DFT results

compound  symmetry  theory  remark  energy of mixing from RbNa2F3 and RbK2F3 in the Immm structure [meV/atom]
rubidium potassium sodium fluoride RbKNaF3  Imm2  r2SCAN  doubtful: the cell and its end members may not have kept one structure  26.52
Rb2K3NaF6  C2  PBEsol  doubtful: the cell and its end members may not have kept one structure  12.11